DD-RSH-CAM gives a titanium dopant on a gallium site in β-Ga₂O₃ (4i Wyckoff site, 6 O neighbours, mean distance 2.00 Å) a distance from the Ti atom to its nearest neighbour, O (charge +1) of 1.86 Å, a displacement of the Ti atom from the lattice site (charge +1) of 0.05 Å, a distance from the Ti atom to its nearest neighbour, O (charge 0) of 1.96 Å and a displacement of the Ti atom from the lattice site (charge 0) of 0.02 Å.

HSE06 gives a titanium dopant on a hafnium site in t-HfO₂ (remark: this charge state isn't settled) a distance from the Ti atom to its nearest neighbour, O (charge -2) of 2.19 Å, a displacement of the Ti atom from the lattice site (charge -2) of 0.02 Å, a distance from the Ti atom to its nearest neighbour, O (charge -4) of 2.15 Å and a displacement of the Ti atom from the lattice site (charge -4) of 0.09 Å.

HSE06 predicts that interstitial Ti in α-Al2O3 (R-3c) (remark: the guest may have taken a host atom's site) has a distance from the Ti atom to its nearest neighbour, O (charge +4) of 1.80 Å and a distance from the Ti atom to its nearest neighbour, O (charge +3) of 1.90 Å.

DD-RSH-CAM predicts that a titanium dopant on a hafnium site in ordered Hf₀.₅Zr₀.₅O₂ (#4) (ordered alloy) has a distance from the Ti atom to its nearest neighbour, O (charge -2) of 2.16 Å and a displacement of the Ti atom from the lattice site (charge -2) of 0.05 Å.

r2SCAN gives a titanium interstitial in zeta-Nb₂O₅ (remark: this charge state isn't settled) a distance from the Ti atom to its nearest neighbour, O (charge +2) of 1.91 Å.